monoclinic HfO2(010) between Mo(110) electrodes with 5.6 more O per nm², added Y atom (bonded to 6 O at 2.16 to 2.33 Å and 1 Mo at 3.56 Å; 3.0 Å into the monoclinic HfO2(010) from the electrode's outer plane) at Y on Hf's site (3.0 Å into the monoclinic HfO2(010) from the electrode's outer plane) in a stack by PBEsol ΔSCF on r²SCAN geometries (remark: atoms' shifts narrowly missed their lab check; one small model of the interface; atoms move off their sites; the oxide's binding energies are probably too high) => Y 3d XPS binding energy difference (solid vs. Fermi level minus gas-phase YF₃ vs. vacuum level) -8.78 eV